Within DFT-PBEsol, a substitutional In impurity at the Cd site in cadmium(II) telluride in #119 (1-in-16 doping, with +0.75% equibiaxial strain parallel to (001)) is found to have an energy of substitution of 0.76 eV.
Within DFT-PBEsol, a substitutional vanadium impurity at the Zr site (next to 6 N) in HfZr2CN2 in #156 (1 of 8 replaced) is found to have a cell parameter a of 3.218 angstrom, a lattice constant c of 7.864 angstrom, a ⟨d⟩ from the doped site to its 6 NNs of 2.236 angstrom and a volumetric strain based on volume per atom of -1.800 %.
Within r2SCAN+rVV10, pyrochlore Lu2Zr2O7 is found to have an average volume per atom of 12.7 Å^3/atom.
Within DFT-r2SCAN, the SnGeSi (11-20) surface in #156 (slab thickness 4.2 Å, H-passivated) (remark: doubtful: it includes the strain energy of another functional's geometry) is found to have a surface formation energy with respect to the bulk and H2 molecules of 0.258 J m-2.
Within DFT-PBE, Cd substituting for Sc (site 1 of 2) in Sc3AlN4 in R-3m (8.33% Cd) is found to have a cell parameter a of 3.139 angstrom, a lattice constant c of 30.65 angstrom, a ⟨d⟩ from the doped site to its 6 NNs of 2.355 angstrom and a volumetric strain based on volume per atom of 1.223 %.
Within MACE-MPA-0 (machine-learned potential), a neutral Te vacancy (site 2 of 5) in ordered MoS0.75Te1.25 in #8 (vs. pure elements, 24 atoms/cell) (remark: doubtful: it includes the strain energy of another functional's geometry) is found to have a formation energy E_f of 2.11 eV.
Within Stillinger-Weber (force field), Cd4SSeTe2 in Pmm2 is found to have an average volume per atom of 29.9 Å^3/atom.
Within DFT-PBE, a neutral Si vacancy (next to 3 Ge and 1 Si) in ordered Si0.5Ge0.5 in #156 (supercell of 24 atoms, under germanium-rich conditions) (remark: doubtful) is found to have a formation energy E_f of 2.36 eV.
SnSi2O6 in #5 was studied in rigid-ion Morse (force field), where its average volume per atom equals 14.8 Å^3/atom.
Within LAK, a neutral Ga-on-Se antisite (3-fold site) in GaTa4Se8 in F-43m (26-atom cell) is found to have a density of states within about 0.4 eV of the Fermi energy of 0.272 states/eV per atom.
Within DFT-PBE, HfZrN in Pmn21 is found to have an average volume per atom of 15.9 Å^3/atom.
Within PET-OMat-S (machine-learned potential), a neutral Li interstitial in LiAuS in Fddd (24-atom cell, from the pure elements) is found to have a formation energy E_f of -0.51 eV.